Computed values

| formula | symmetry | method | result |
|---|---|---|---|
| In3CaNaP4 | P-43m | PBE | density 3.624 g/cm3; mean NN distance 2.674 Å; lattice constant a 6.244 Å; average distance from the Ca site to its 4 nearest neighbors 2.758 Å |
| PdRu | Pm-3m | r2SCAN | density 11.93 g/cm3; mean NN distance 2.657 Å; lattice constant a 3.069 Å; minimum nearest-neighbour distance for Ru 2.657 Å |